PET-MAD-S 1.6 (machine-learned potential) run on HgMg4Te5 in R3m finished: bulk modulus K = 36 GPa
SevenNet-0 (machine-learned potential) run on ZnIn4P4S in R3m finished: bulk modulus K = 55 GPa
DFT (PBEsol) run on Co3Ga2B2 in Cmmm finished: bulk modulus K = 203 GPa
DFT (PBEsol) run on MgCd3Se3Te in Amm2 finished: bulk modulus K = 47 GPa
MACE-MPA-0 (machine-learned potential) run on CsAgRuCl6 in P312 finished: bulk modulus K = 12 GPa
rVV10 run on Pt2S3Te in P3m1 finished: bulk modulus K = 52 GPa
EAM (force field) run on Cu7Au2 in P-31m finished: bulk modulus K = 114 GPa
rev-vdW-DF2 run on GeAs4S7 in P-3m1 finished: bulk modulus K = 44 GPa
PET-OMat-S (machine-learned potential) run on CaMoF6 in Fm-3m finished: bulk modulus K = 56 GPa
PET-OMat-S (machine-learned potential) run on Co2NiCuAl4 in Amm2 finished: bulk modulus K = 154 GPa
HSE06 hybrid DFT run on Ta3W in Immm finished: bulk modulus K = 229 GPa
PET-OMAD-S (machine-learned potential) run on Sc2CuAl3 in P3m1 finished: bulk modulus K = 81 GPa
PET-MAD-S 1.6 (machine-learned potential) run on HfTaNbWSi2 in Amm2 finished: bulk modulus K = 181 GPa
PET-OMat-S (machine-learned potential) run on CoZn8 in P-62m finished: bulk modulus K = 76 GPa
DFT (PBEsol) run on RbKS in Pnma finished: bulk modulus K = 20 GPa
PET-OMat-S (machine-learned potential) run on WFeNi6 in P4/mmm finished: bulk modulus K = 211 GPa
r2SCAN meta-GGA run on MnAgTl2Te4 in I-42m finished: bulk modulus K = 33 GPa
PET-OMat-S (machine-learned potential) run on MnAlPb in P4/nmm finished: bulk modulus K = 44 GPa
PET-OMat-S (machine-learned potential) run on Hf5W4 in P-3m1 finished: bulk modulus K = 145 GPa
DFT-LDA run on C16H22Br6F2N2Si in P-1 finished: bulk modulus K = 14 GPa
MACE-MPA-0 (machine-learned potential) run on Ti2Cu3 in Cmcm finished: bulk modulus K = 123 GPa
MACE-MPA-0 (machine-learned potential) run on WMnFeGa in P-43m finished: bulk modulus K = 171 GPa
PET-MAD-S 1.6 (machine-learned potential) run on In4Ga2P5As in P3m1 finished: bulk modulus K = 66 GPa
PET-MAD-S 1.6 (machine-learned potential) run on Mg4Li3Ge in R-3m finished: bulk modulus K = 33 GPa